With rev-vdW-DF2, we obtain for a bilayer of GaSe-type GaInS2 (S-In-Ga-S from the bottom) on GaSe sliding from AbbA BccB to AbbA CaaC stacking (sites lettered from the bottom, anions in capitals, strained to a common lattice) (remark: not checked against measurements) a lattice parameter of 3.759 angstrom, a change in the electrostatic potential offset (upper vacuum plateau minus lower) of 23.4 mV and a half the magnitude of the change in 2D out-of-plane polarization on switching of 0.104 pC/m.